First-principles data

At the r2SCAN+rVV10 level, Mg$_{2}$SnSiAs$_{4}$ (I$\bar{4}$) shows a hole mass (in the ab plane) of 0.66 m_e and a hole mass (along c) of 0.53 m_e.